First-principles data

At the Stillinger-Weber (force field) level, HgZnSTe (P3m1) shows a G_VRH of 23.79 GPa, a VRH-averaged elastic modulus E of 63.56 GPa, an elastic modulus C11 of 98.41 GPa, an elastic modulus C12 of 50.85 GPa, an elastic modulus C13 of 45.18 GPa and an elastic modulus C33 of 102.0 GPa. At the PBE0@PBE level, monoclinic Sb4S2TeSeI4 (#6) (2:2 superlattice) shows a calculated band gap of 2.28 eV. At the r²SCAN level, tetragonal Ru4Zn2SnGe (#123) (2:2 superlattice) shows a mass density of 10.60 g/cm³, an average nearest-neighbor distance of 2.623 Å, a lattice parameter along the a axis of 3.064 Å, a cell parameter along the c axis of 24.25 Å, an average nearest-neighbor distance around Ge (CN = 8) of 2.579 Å and an average nearest-neighbor distance around Sn (CN = 8) of 2.705 Å. At the PBE level, orthorhombic Ni2GeSi (#26) shows a mass density of 6.974 g/cm³, an average nearest-neighbor distance of 2.319 Å, a lattice parameter along the a axis of 3.409 Å, a b of 5.742 Å, a cell parameter along the c axis of 5.306 Å and an average nearest-neighbor distance around Ni (CN = 6) of 2.401 Å.